Computed values

[GGA-PBEsol] FrCrF6 (R-3m, no. 166), AFM stacking of FM (10-10) layers: volume = 18.0 Å3/atom
[TASK] Fe4PtPdNi2 (Cmmm, no. 65), pressurized to 2.5 GPa: electronic density of states near the Fermi level (within about 0.2 eV) = 0.569 states/eV per atom, spin polarisation near the Fermi level = -60.21 %, largest local spin magnetic moment μ_spin = 3.161 Bohr magnetons
[HSE] MgCu2-type NpNi2: electronic density of states near the Fermi level (within about 0.2 eV) = 0.250 states/eV per atom, spin polarisation near the Fermi level = -4.32 %, largest local spin magnetic moment μ_spin = 3.607 Bohr magnetons
[PET-OMAD-S (machine-learned potential)] Bi3Sb2Se2 (C2/m, no. 12): volume = 31.1 Å3/atom
[sX-LDA] C14H12N2O4 (P-1, no. 2), pressurized to 3 GPa: computed smallest valence-to-conduction band gap at the same k-point = 3.166 eV
[r²SCAN] VO (I-4m2, no. 119): formation energy = -1.95 eV per atom; vs measured: VO (Fm-3m): formation enthalpy = -440 kJ/mol (298 K)
[DFT-LDA] PtMo2Se4Te2 (P3m1, no. 156): computed energy gap = 0.00 eV
[AM05] HgZn2Te3 (Imm2, no. 44): lowest q = 0 optical phonon frequency ν_opt (minus sign if imaginary) = 31.00 1/cm
[AM05] Pt5NiSnSi2 (I-4m2, no. 119): computed energy gap = 0.00 eV
[PET-OMat-S (machine-learned potential)] EuPt (P6_3/mmc, no. 194) (remark: without LO-TO splitting): highest Γ-point phonon frequency = 130 1/cm
[r²SCAN] Li2GeSe3 (Imm2): density = 3.806 g/cm^3, mean NN distance = 2.396 Å, a-axis length = 3.914 Å, unit-cell edge length b = 12.09 Å, unit cell dimension c = 5.965 Å, average nearest-neighbor distance at the 4-coordinate Li site = 2.532 Å
[r2SCAN+rVV10] Cr2FePt9 (P4/mmm, no. 123): net magnetization = 0.93 Bohr magnetons per atom